(3 1 1) L12 FePd₃ surface (Pm-3m, #221), 3.5 Å thin film
functional: AM05
calculated band gap: 0.0 eV
experiment: bulk FePd3 (Pm-3m): band gap 0 eV (a metal, no gap)

tetragonal MgGeP₂ (I-42d, #122), Ag at the Mg position, substitution level 1/10
functional: DFT-PBEsol
remark: doubtful
substitution energy: 1.8 eV

orthorhombic AgHS (Aem2, #39), 2D slab, layer count 2
functional: r2SCAN+rVV10
electron affinity: 3.5 eV

tetragonal GeS₂ (I-42d, #122)
functional: DD-RSH-CAM
calculated largest E_g near the Fermi energy: 4.130 eV
calculated ε(lowest unoccupied) − ε(highest occupied): 4.130 eV
experiment: GeS2 (phase not stated): band gap 3.4 eV

rhombohedral ZrNb₂N₃ (R32, #155), C at the N position, x_C = 16.7%
functional: DFT-PBEsol
electronic density of states near the Fermi level (within about 0.4 eV): 0.368 states/eV per atom

NiCuF6 (R-3)
functional: r2SCAN+rVV10
remark: doubtful
electronic density of states near the Fermi level (within about 0.2 eV): 0.318 states/eV per atom
spin polarisation near the Fermi level: -100 %
largest atomic spin magnetic moment: 1.054 Bohr magnetons

(1 1 0) tetragonal Ag₃Cu₂ surface (P4mm, #99), 4.0 Å thin film
functional: DFT (LDA)
electron work function: 5.0 eV

(0 0 1) tetragonal HfTi₄N₄ surface (I4/m, #87), 4.2 Å thin film
functional: r2SCAN+SOC
surface energy γ: 1.6 J m-2

cinnabar HgTe
functional: DFT-HSE06
calculated largest E_g near the Fermi energy: 1.270 eV
calculated ε(lowest unoccupied) − ε(highest occupied): 1.270 eV
experiment: HgTe (F-43m): band gap 0.0 eV (300 K)

Hf2ZrNbN4 (I-4m2)
functional: DFT-HSE06
calculated band gap: 0.0 eV

(0 1 0) monoclinic Ga₅NPAs₃ surface (Cm, #8), 3.8 Å thin film
functional: WC
electron affinity: 3.4 eV

(0 1 0) orthorhombic RbNa₅As₂ surface (Immm, #71), 13.4 Å thin film
functional: TASK
ionization potential (IP): 2.2 eV

ScAgF4 (P21/c), (110) surface, 9.7 Å film
functional: HISS
ionization potential (IP): 8.5 eV

orthorhombic Mn₂PAs (Pmn2₁, #31), neutral P antisite on the Mn site (site 2 of 2), 32-atom host supercell
functional: PBEsol+DMFT
max. long-lived d moment (PM state): 1.750 Bohr magnetons
largest instantaneous d-shell moment m_inst: 2.442 Bohr magnetons

tetragonal AgCu₂GaS₄ (I-42m, #121), Cl at the S position, substitution level 1/16
functional: SOGGA11
remark: doubtful: it includes the strain energy of another functional's geometry
substitution energy: -0.4 eV

orthorhombic Ag₄AuSnBiSb (I2₁2₁2₁, #24)
functional: r2SCAN+rVV10
remark: doubtful: it includes the strain energy of another functional's geometry
formation energy per atom: 0.1 eV/atom

(11-20) hexagonal Co surface (P6/mmm, #191), 9.7 Å thin film
functional: DFT-HSE06
remark: doubtful: the cells may be in different spin or electronic states, so their differences needn't come from the stated change
electronic density of states near the Fermi level (within about 0.2 eV): 0.229 states/eV per atom
spin polarisation near the Fermi level: -4.01 %

tetragonal Zr₂TiGe₂ (P4/mbm, #127), neutral vacancy on the Ti sublattice, 30-atom host supercell
functional: r2SCAN+D3(BJ)
electronic density of states near the Fermi level (within about 0.4 eV): 0.715 states/eV per atom

tetragonal Ti₂IrRh₉ (P4/mmm, #123), neutral vacancy on the Ir sublattice, 48-atom host supercell
functional: DFT-PBEsol
electronic density of states near the Fermi level (within about 0.4 eV): 0.918 states/eV per atom

rock-salt InTe, Na at the In position, substitution level 1/16
functional: PET-OMAD-S (machine-learned potential)
substitution energy: -0.9 eV

(10-10) hexagonal Mg₃Pd₂Ag₃ surface (P-62m, #189), 6.3 Å thin film
functional: DFT-PBEsol
calculated band gap: 0.0 eV

monoclinic Fe₇Co₂PtNi₄ (P2/m, #10), Cu at the Co position, substitution level 1/4
functional: DFT-PBEsol
electronic density of states near the Fermi level (within about 0.4 eV): 0.954 states/eV per atom
spin polarisation near the Fermi level: -23.68 %
total magnetization of the cell: 46.22 Bohr magnetons
largest atomic spin magnetic moment: 2.659 Bohr magnetons

CrCoP (Pnma), (010) surface, 3.5 Å film
functional: DFT-PBEsol
electron work function: 4.7 eV

(0 1 0) α-PbO₂ surface, 14.8 Å thin film
functional: DFT-r2SCAN
electron affinity: 7.2 eV